DFT-HSE06 predicts that a Ge vacancy defect in chalcopyrite GeP2Zn (remark: further charges may be stable) has a transition level above valence band (+2/+1) of 0.26 eV, a transition level below conduction band (+2/+1) of 1.63 eV, a transition level above valence band (+1/0) of 0.33 eV, a transition level below conduction band (+1/0) of 1.56 eV, a transition level above valence band (0/-2) of 1.72 eV and a transition level below conduction band (0/-2) of 0.17 eV.
DFT-r2SCAN predicts that the complex formed by Ca at the Ga position and Mg at the Ga position in monoclinic Ga2O3 (remark: the host may rearrange around Ca_Ga–Mg_Ga(+1)) has a transition level above valence band (+1/0) of -0.08 eV.
DFT-r2SCAN gives a neutral Ca vacancy defect in AgCa [Cmcm] (Ca-rich conditions) a formation energy of 2.0 eV.
r2SCAN with HSE06 band edges predicts that C at the As position in AsIrSb [P21/c] (at the allowed chemical potentials that minimize its formation energy) (remark: further charges may be stable) has a formation energy with Fermi level in mid gap of 3.24 eV.
DFT-r2SCAN gives the (010) Ba2Ge surface [Pnma] (outermost layer Ba2Ge, subsurface Ba2Ge) a surface energy of 0.5 J/m².
DFT-r2SCAN predicts that the (101) Ba3O7RuZr surface [I4mm] (outermost layer a half layer of Ba, subsurface O, Ba and O) has a work function of 2.6 eV.
DFT-r2SCAN gives the complex formed by Be at the Ga position and an As vacancy defect in CuAu-I ordered In0.5Ga0.5As [P-4m2] (chemically ordered alloy) a binding energy (positive if they attract) (Be_Ga(-1) + v_As(+1) → Be_Ga–v_As(0)) of 0.60 eV.
r2SCAN with HSE06 band edges predicts that a Na antisite on the Ca site in CaHNaO4Si [P21] (at the allowed chemical potentials that minimize its formation energy) (remark: further charges may be stable) has a formation energy with Fermi level in mid gap of -0.10 eV.
r2SCAN+rVV10 gives MnFeTe2 [P-4m2] an exfoliation energy of 19.3 meV/Å², an exfoliation energy of 82 meV/atom and a layer ionisation energy of 5.15 eV.
DD-RSH-CAM predicts that Se vacancy in Mg2TeSe [P3m1] has a transition level above valence band (+2/0) of 1.98 eV, a transition level below conduction band (+2/0) of 1.40 eV, a transition level above valence band (0/-1) of 3.20 eV and a transition level below conduction band (0/-1) of 0.18 eV.
r2SCAN+rVV10 gives I6Li2Tc [R-3] a volume of 32 Å³ per atom.
r2SCAN with HSE06 band edges gives a S vacancy defect in α-S3Tb2 (Wyckoff 4c, x = 0.27, y = 0.25, z = 0.2) (remark: further charges may be stable; Its formation energy is below zero at every Fermi level, so either the crystal takes up this defect in bulk, or a competing phase that would limit it isn't listed; 4f levels left out) a transition level above valence band (+2/+1) of 1.24 eV, a transition level below conduction band (+2/+1) of 0.08 eV, a transition level above valence band (+1/0) of 1.30 eV and a transition level below conduction band (+1/0) of 0.02 eV.
DFT-r2SCAN gives the (0001) Al2FeZr6 surface [P-62m] (outermost layer Zr3Fe, subsurface Zr3Al2) a work function of 3.2 eV.
DFT-r2SCAN predicts that the (100) Ag4O4Si surface [P42/n] (outermost layer Ag (out of AgO), subsurface O (out of AgO), Ag, O, Si, O, Ag, AgO, AgO and Ag, from the bulk band edges) has an ionization energy of 5.3 eV.
DFT-r2SCAN predicts that a randomly mixed alloy of Cu2Cd0.5Mn0.5SiS4 [Pmn21] has a mixing energy of 1.2 meV/atom, an interaction parameter of 0.038 eV per shared site, a net spin moment of 0.00 μB/atom, a density of 4.06 g/cm³ and a volume above Vegard's law of 0.0 %.
r2SCAN+rVV10 with HSE06 band edges gives an O vacancy defect in O3SnTi [P21/m] (on the 2e position, fractional coordinates 0.81, 0.25, 0.33) a transition level above valence band (+2/+1) of 1.42 eV, a transition level below conduction band (+2/+1) of 1.67 eV, a transition level above valence band (+1/0) of 1.83 eV, a transition level below conduction band (+1/0) of 1.25 eV, a transition level above valence band (0/-1) of 2.16 eV and a transition level below conduction band (0/-1) of 0.93 eV.